slab model of the monoclinic Hf₀.₅Zr₀.₅O₂ (001) surface (P21/c, free-standing, 2 cation layers), Hf and Zr in alternate planes, with 2 × (O replaced by 2 F) on each face per 27 Å² cell | r²SCAN+rVV10 (remark: not checked against measurements) | mean nearest-neighbor cation–anion distance in cation layer 1 from the face with higher E_vac 2.089 Å | mean nearest-neighbor cation–anion distance in cation layer 2 from the face with higher E_vac 2.087 Å
slab model of the monoclinic ZrO₂ (110) surface (P21/c, free-standing, 8 cation layers), with 1 HF taken up on each face per 39 Å² cell | r²SCAN+rVV10 (remark: not checked against measurements) | mean cation–anion bond length in cation layer 1 (numbered from the surface, average of the two faces) 2.088 Å | mean cation–anion bond length in cation layer 2 (numbered from the surface, average of the two faces) 2.147 Å | mean cation–anion bond length in cation layer 3 (numbered from the surface, average of the two faces) 2.136 Å | mean cation–anion bond length in cation layer 4 (numbered from the surface, average of the two faces) 2.142 Å
unsupported (101) thin film of polar orthorhombic HfO₂ (space group Pmn21) with a thickness of 4 metal-atom layers, indexed on a 3.4 × 5.1 × 3.8 Å cell, bare, faces named by its polarization as cut | r²SCAN+rVV10 (remark: not checked against measurements; the film left that phase as it relaxed, and what it became depends on the search) | average bond length in cation layer 1 from the positive polar surface 2.048 Å | average bond length in cation layer 2 from the positive polar surface 2.104 Å | average bond length in cation layer 3 from the positive polar surface 2.104 Å | average bond length in cation layer 4 from the positive polar surface 2.048 Å
a free-standing (10-10) film of 6 cation layers cut from wurtzite (P63mc) ZnO, 2×1 cell, with 1 NH3 taken up on each face per 34 Å² cell | r²SCAN+rVV10 (remark: not checked against measurements; sensitive to the arrangement of H) | mean nearest-neighbor cation–anion distance in cation layer 1 from the face with higher E_vac 1.952 Å | mean nearest-neighbor cation–anion distance in cation layer 2 from the face with higher E_vac 1.969 Å | mean nearest-neighbor cation–anion distance in cation layer 3 from the face with higher E_vac 1.969 Å | mean nearest-neighbor cation–anion distance in cation layer 4 from the face with higher E_vac 1.969 Å | mean nearest-neighbor cation–anion distance in cation layer 5 from the face with higher E_vac 1.969 Å | mean nearest-neighbor cation–anion distance in cation layer 6 from the face with higher E_vac 1.952 Å
free-standing (010) nanosheet of β-Ga₂O₃ (C2/m) containing 10 layers of cations, indexed on a 12.2 × 3.0 × 5.8 Å cell, bare | r²SCAN+rVV10 (remark: not checked against measurements) | mean cation–anion bond length in cation layer 1 (numbered from the surface, average of the two faces) 1.921 Å | mean cation–anion bond length in cation layer 2 (numbered from the surface, average of the two faces) 1.897 Å | mean cation–anion bond length in cation layer 3 (numbered from the surface, average of the two faces) 1.930 Å | mean cation–anion bond length in cation layer 4 (numbered from the surface, average of the two faces) 1.930 Å | mean cation–anion bond length in cation layer 5 (numbered from the surface, average of the two faces) 1.930 Å